DFT results

At the PBEsol level, Zr₃FeRh₂ in P4/mmm (remark: without LO-TO splitting) shows a highest zone-center phonon of 214 cm-1.

According to HSE06, ZrZn₂Sb in I4̄m2 (remark: doubtful: it includes the strain energy of another functional's geometry) has a formation energy of -0.4 eV/atom.

At the r2SCAN+D3(BJ) level, SrHfNb2O8 in P-3m1 shows a lowest optical phonon at the zone centre (negative if imaginary) of -57.12 cm⁻¹, a mean electronic relative permittivity of 3.431, a long-wavelength refractive index (mean over directions) of 1.852 and a birefringence (extraordinary less ordinary index) of -0.037.

At the MVS level, BaCuAs₂ in Cmcm (on the lattice of BaPdAs2) shows a calculated band gap of 0.0 eV.

According to PBEsol, HfPtZn₂ in F4̄3m has a density of states within about 0.2 eV of the Fermi level of 0.394 states/eV per atom, a mean Fermi velocity of 4.286 10⁵ m/s, a shear modulus (Hill average) of 25.02 GPa, a Young's modulus (Hill average) of 71.35 GPa, an elastic constant C11 of 165.9 GPa and an elastic constant C12 of 157.2 GPa.

According to MN12-SX, Au₅Al₃ in Cmmm has a calculated band gap of 0.0 eV.

At the BEEF-vdW level, Ti₄GaSi in I422 shows a density of states within about 0.2 eV of the Fermi level of 0.871 states/eV per atom.

According to r2SCAN, HfCrSi₂C₄ in P3m1 (on the lattice of HfTaSi2C4) has a mean distance to the nearest neighbour of 1.978 Å and a mean distance from the Cr site to its 4 nearest neighbours of 1.995 Å.